First-principles data

PBEsol predicts that monoclinic (P21/c) HfO2 (clamped to the polar phase's (101) plane at -1% biaxial strain, in its own lowest orientation) (remark: not checked against measurements; the monoclinic phase is strongly distorted) has a smallest pseudocubic lattice constant of 4.968 Å, a pseudocubic lattice parameter b_pc, with a_pc ≤ b_pc ≤ c_pc of 5.158 Å and a length of the longest pseudocubic cell edge of 5.483 Å.
ωB97M-V/SMD//B3LYP-D4 predicts that the third transition state in the aqueous cleavage of the Ge-O bond of Ge(OH)3-OH by HF with H3O⁺ (3 further explicit waters, etchant at 1 mol/L, its parts already together, associative path; at this point: Ge-O breaks) has a Wiberg bond order between the central Ge and the leaving O of 0.07, an IAO charge on the central Ge atom of 1.84 e and an IAO atomic charge on the departing O atom of -0.78 e.
r2SCAN+rVV10 predicts that Cd on In's site in zinc-blende InP (space group F-43m) has a r_min(Cd–P), charge state q = -1 of 2.54 Å and an off-centre displacement of the Cd atom at charge -1 of 0.00 Å.
r2SCAN+rVV10 with HSE06 band edges predicts that interstitial Ta in ZnTe (space group F-43m) (remark: a lower state may be missing; a charge may not be stable) has a lowest stable defect charge state of -1 e.
r2SCAN+rVV10//rev-vdW-DF2 gives CH3CH(CH3)OH adsorbed on C49 TiSi2(021) with Si termination (a < c < b setting) (remark: the same calculation in rev-vdW-DF2 missed its lab check on binding energies) a Gibbs adsorption energy within the harmonic approximation at 200 °C and 10 Pa of 0.52 eV, a Gibbs adsorption energy within the harmonic approximation at 300 °C and 10 Pa of 0.76 eV and a Gibbs adsorption energy within the harmonic approximation at 400 °C and 10 Pa of 1.01 eV.
r2SCAN+rVV10 gives wurtzite Al0.75Sc0.25N with Hf on 8.33% of the cation sites and C on 8.33% of the anion sites (cell and ions relaxed to zero stress, single Al32Sc12Hf4C4N44 SQS cell) an average volume per cation of 23.24 Å³, a ratio of the c to the a lattice parameter of 1.505 and an internal parameter u averaged over the cell of 0.4022.
PBEsol ΔSCF on r2SCAN geometries predicts that the vacancy–sulfur complex (V_Zn–S_O) in zincite (zinc oxide) (charge 0, atom: S with 1 O at 1.76 Å and 2 Zn at 2.36 Å, part of the defect) (remark: such values missed their lab check, which had only other elements) has a S 2p core-level binding energy shift relative to substitutional S on the O site in charge state 0 of 1.39 eV.
optB88-vdW//r2SCAN+rVV10 predicts that the reaction [C4H9S]* + AlMe3 → Me* + [C4H9S]AlMe2* (AlMe3 = trimethylaluminium) at a full inhibitor layer of butanethiol (bound by BuSH → C4H9S* + ½ H2; 5.7 per nm²), less one molecule per cell, on bare Ru(0001) (1.57 nm² cell) (remark: not checked against measurements) has a reaction energy from the separated reactants to the adsorbed products of -0.73 eV.
rev-vdW-DF2 gives the loss of one H atom from adsorbed CNH to the Mo(111) surface, leaving CN* and H* a N–H distance in the transition state, breaking bond of 1.32 Å, a magnitude of the imaginary vibrational wavenumber at the saddle point, slab kept rigid of 1243 cm-1, a Bader charge on the adsorbate in the transition state (net) of -1.56 e and a zero-point energy contribution to the forward activation barrier of -0.17 eV.
r2SCAN gives 3.12 cat.% Si-doped tetragonal ZrO2 (P42/nmc) with 3.12% uncompensated O vacancies per O site (cell and ions relaxed to zero stress, single Zr31SiO62 SQS cell) (remark: the same calculation in r2SCAN+rVV10 missed its lab check) an energy difference from the polar Pca2_1 phase, E − E(Pca2_1) of -8.3 meV per formula unit.
r2SCAN+rVV10 gives antiparallel bilayer HfS2 sliding from AbC AcB to AbC BaC stacking (site order: bottom to top, uppercase = anion) an a (constrained to the monolayer lattice constant a_ML) of 3.627 Å.
r2SCAN gives an O vacancy near the interface of Hf0.5Zr0.5O2/SiO2 on Si(001) (0.1 Å into the amorphous SiO2 from interface 2, the first interface of SiO2 with Hf0.5Zr0.5O2, total charge 0, reaction: the O vacancy + H2 → 2 H on its cations) (remark: one path at one site in one model; not checked against measurements) a forward barrier height of 0.32 eV, a reverse barrier of 2.49 eV and an energy change of the reaction (products minus reactants) of -2.17 eV.
PBEsol on HSE06 geometries predicts that Ge on Hf's site in HfZrO4 (space group Pc) (polar orthorhombic phase, Hf and Zr in alternate (001) planes, charge -1, spin 1/2, about C1 symmetry, nucleus: Zr with 7 O at 2.06 to 2.29 Å, 3.45 Å from the atom with the most spin) (remark: this charge is never the stable one; the isotropic part is numerically unsure by about 3 MHz; the isotropic part lacks core polarization) has an isotropic hyperfine parameter a for zirconium-91 of -4.97 MHz.
PBE0-D3(BJ) on r2SCAN+rVV10 geometries predicts that the reaction Al-N + HF → Al-F + H-N of one molecule with one Al-N bond in AlN in non-crystalline form (at one 1.86 Å bond picked for a low product, with the attacked Al bonded to 4 N, and the leaving N to 4 Al at angles of 94°, 101° and 139° to the bond) (remark: the same calculation in r2SCAN+rVV10 missed its lab check on reaction energies; a learned potential made the glass; other bonds change too; the search is unsure in glasses with a metal; the molecule falls apart with no barrier; the attacked bond doesn't fully break) has an E(product) − E(empty glass) − E(free molecule) of -2.69 eV.
LAK predicts that PbPd2La2 (space group P4/mbm, No. 127) (geometry optimized at the r²SCAN level) has a ballistic conductance per unit area across the (001) plane of 0.366 ×10¹⁵ S/m², a ballistic conductance per unit area across the (100) plane of 0.321 ×10¹⁵ S/m², a ballistic conductance per unit area across the (110) plane of 0.326 ×10¹⁵ S/m², a ballistic conductance per unit area across the (101) plane of 0.379 ×10¹⁵ S/m² and a ballistic conductance per unit area across the (111) plane of 0.381 ×10¹⁵ S/m².
r2SCAN gives an α-In2Se3-type monolayer of Ga2Se3 (at +1% biaxial strain, relaxed from a polar start, fourfold metal below and sixfold above) (remark: not checked against measurements; another form is lower than the polar one) a VBM relative to the vacuum level above of -6.443 eV and an E_CBM w.r.t. the vacuum above the top surface of -5.084 eV.
RPBE on rescaled r2SCAN geometries gives a free-standing 1.19 nm diameter [10-10] nanowire of WC (space group P-6m2) (54 atoms per repeat, as W27C27) a largest atomic moment, m_max of 0.18 μB, a minimum local magnetic moment (negative if antiparallel to the largest) of 0.00 μB and a sum of local magnetic moments per 54-atom cell of 0.69 μB.
PBEsol on HSE06 geometries gives the vacancy–boron complex (V_O–B_Si) in α-quartz silica (space group P3_221, No. 154) (charge 0, spin 1/2, about C1 symmetry, nucleus: O with 1 B at 1.37 Å and 1 Si at 1.62 Å, 4.02 Å from the atom with the most spin) an isotropic ¹⁷O hyperfine constant A_iso of -4.57 MHz, a ¹⁷O dipolar hyperfine coupling T (A∥ = a_iso + 2T) of -0.63 MHz, a ¹⁷O C_Q of -5.57 MHz and a Voronoi spin population of the atom of 0.009 electrons.
PBEsol (partly with r2SCAN force constants) + T-matrix and Boltzmann transport gives a substitutional gallium impurity at the silicon site in 4H-silicon carbide (4H, hexagonal silicon site, -1 charge state, defect density 1e20 cm⁻³, electron-phonon scattering neglected) (remark: the same calculation in r2SCAN missed its lab check on dopants that give free carriers; the defect's scattering is probably a little low; from a small supercell, whose images affect the defect strongly) a 300 K lattice thermal conductivity k_⊥c of 212 W/(m K) and a lattice thermal conductivity along the c axis at 300 K of 188 W/(m K).
r2SCAN gives an O atom (bonded to 2 In, 1 Ga and 1 Zn; 3.74 Å from the defect) at an O vacancy (charge +2; the missing O was bonded to 1 In, 1 Ga and 2 Zn; nearest metals Ga at 2.0 Å, Zn at 2.1 Å, Zn at 2.2 Å, In at 2.4 Å and Ga at 3.5 Å) in am-InGaZnO4 (remark: such values missed their lab check; a learned potential made the glass) an electric quadrupole coupling constant C_Q of the O-17 nucleus of 2.35 MHz and an electric field gradient asymmetry parameter of 0.69.
HSE06 gives Al on Sn's site next to F on O's site in rutile SnO2 (space group P42/mnm) (in its lowest form at each charge) (remark: the supercell may bias an open shell's anisotropy; its two charges lie on unlike sites or axes; not checked against measurements) a Fermi level above E_V at which the stable charge state changes between +1 and 0, for a hydrostatic volume change of -1.5% of 0.352 eV, a Fermi level above E_V at which the stable charge state changes between +1 and 0, for a hydrostatic volume change of +1.5% of 0.384 eV, an ε(+1/0) − E_VBM at -2% biaxial (001) strain of 0.361 eV, an ε(+1/0) − E_VBM at +2% biaxial (001) strain of 0.367 eV, an ε(+1/0) − E_VBM under [100] uniaxial stress at -1% strain of 0.372 eV and an ε(+1/0) − E_VBM under [100] uniaxial stress at +1% strain of 0.371 eV.
ωB97M-V/SMD//B3LYP-D4 predicts that the wet-etch step in which HF and H3O⁺ in water jointly break the In-N bond of the InN cluster model In(OH)F(H2O)-NHIn(OH)2(H2O) (3 extra explicit H2O, [preassociated etchant] = 1 M, via initial coordination of the entering group to the metal) (remark: this method missed its lab check; includes the metal's uptake of water; the metal may hold too few waters; forms with a further bridge, which can be much lower, were left out) has a G(reactant complex) − G(separated reactants) at 25 °C of -102.9 kJ/mol, a ΔG‡(TS1) vs. separated reactants (In–F formation, 25 °C) of -95.7 kJ/mol, a ΔG(INT) relative to isolated reactants (bond unbroken, new metal-bound group other than H₂O, T = 25 °C) of -132.8 kJ/mol, a ΔG(TS2, In–N cleavage + H transfer) vs. separated reactants at 25 °C of -50.7 kJ/mol and a free energy of the product complex with respect to the isolated reactants at 25 °C of -134.0 kJ/mol.
r2SCAN + T-matrix and Boltzmann transport gives a substitutional antimony impurity at the gallium site in wurtzite gallium nitride (direction-averaged, defect charge +2, carrier-phonon scattering not included) (remark: this method missed its lab check on dopants that give free carriers; the defect's scattering is probably a little low) a phonon thermal conductivity at 300 K and a defect density of 1 × 10¹⁷ cm⁻³ of 240 W/(m K), a lattice thermal conductivity κ_L (300 K, 1e18 defects/cm³) of 238 W/(m K), a lattice heat conductivity for 1 × 10¹⁹ defects per cubic centimeter at 300 K of 223 W/(m K), a κ_latt(300 K) at a defect concentration of 1×10²⁰ cm⁻³ of 150 W/(m K) and a lattice thermal conductivity (LTC) with 1 × 10^21 defects/cm^3 at T = 300 K of 63.1 W/(m K).
r2SCAN-D4//ωB97X-D3(BJ) predicts that the gas-phase dissociative electron attachment e⁻ + TiCpMe → TiMe⁻ + Cp (remark: not checked against measurements) has a minimum energy thermochemically required for the reaction at 0 K of 3.56 eV.
r2SCAN+rVV10 + harmonic transition-state theory on rescaled r2SCAN geometries and vibrations predicts that N migration by the interstitial mechanism in IrSi (space group Pnma) (in the slowest direction, along [100]) (remark: not checked against measurements; reaching this path from the most stable site may cost more) has a log₁₀[D(100 °C)/(m² s⁻¹)] of -27.2, a log₁₀[D(400 °C)/(m² s⁻¹)] of -17.6, a log₁₀[D(800 °C)/(m² s⁻¹)] of -13.3, a diffusion E_a (local Arrhenius slope, 400 °C) of 1.58 eV and a log₁₀ of the diffusivity prefactor in m²/s at 400 °C of -5.8.
HSE06 ΔSCF on r2SCAN+rVV10 geometries predicts that a C atom (bonded to 3 H and C) of intact adsorbed HNEtMe on amorphous Al2O3 with 7.2 OH per nm² (coverage 0.90 per nm²) (remark: one small patch, and a learned potential made the glass; the surface is metastable, as it has a lower form) has a C 1s binding energy (referenced to the vacuum level of the adsorbate-free surface, calibrated to one measured line) of 290.66 eV.
ωB97M-V//ωB97X-D3(BJ) gives the gas-phase reaction MoCl5 + Si(OH)(OSiH3)3 → Mo(OSi(OSiH3)3)Cl4 + HCl (second reactant: a molecular model of a lone silanol; surface modeled: silica) (remark: not checked against measurements) an activation enthalpy ΔH‡ at 298 K for the doublet pathway from isolated reactants of -5.2 kJ/mol.
r2SCAN+rVV10 on rescaled rev-vdW-DF2 geometries gives Si-terminated TaSi2(10-12) with one Si atom in the surface plane replaced by Ga (remark: the same calculation in rev-vdW-DF2 missed its lab check on pure metals) a formation energy of substitutional Ga at the Si site relative to GaH3(g) − 3/2 H2(g) and Si(s) of -1.18 eV and a segregation energy relative to the equivalent site 4.2 Å below the surface (negative if this site is favored) of -0.11 eV.
r2SCAN gives H at the Mo(110)/α-quartz SiO2(0001) coincidence interface with O-terminated SiO2 (lowest-energy interstitial position, area per solute 1.19 nm², commensurate at 17:6 surface cells, twist angle of 4.7°, in-plane strains of -0.9% and -4.3% in SiO2) (remark: not checked against measurements; an idealized interface, with no sites tried inside the SiO2; the partner has distorted) an energy of the segregated solute minus that of the solute on an interstitial site in bulk Mo of -1.08 eV.
ωB97M-V//ωB97X-D3(BJ) predicts that the gas-phase dissociative ionization e⁻ + GaCl(OMe) → Ga(OMe) + Cl⁺ + 2 e⁻ (remark: not checked against measurements) has a minimum energy thermochemically required for the reaction at 0 K of 15.06 eV.
LC-ωPBE-D3(BJ)/SMD//B3LYP-D4 gives the conversion of Si(OH)2(OSiH3)(CH2CH3) and H2O to Si(OH)3(CH2CH3) and SiH3(OH) in an aqueous medium (un-ionized molecules at 1 M in pure water, without explicit solvation) (remark: checked against only a few measurements) a change in Gibbs energy on reaction at 25 °C of 8.8 kJ/mol.
r2SCAN gives an In atom (bonded to 6 O; 3.47 Å from the defect) at an O vacancy (charge +2; the missing O was bonded to 1 In and 2 Ga; nearest metals Ga at 2.6 Å, In at 2.7 Å, Ga at 2.8 Å, Zn at 3.3 Å and Ga at 3.3 Å) in amorphous In-Ga-Zn-O (In:Ga:Zn = 2:1:2) (remark: not checked against measurements; a learned potential made the glass; without the cell's charged background, about 0.2 eV higher per unit of positive charge; with the core hole its sign may differ) an In 1s binding energy shift in the initial-state approximation, relative to the In mean in the pristine film of -0.02 eV and an initial-state ΔBE(In 1s) vs. the same atom without the defect of -0.03 eV.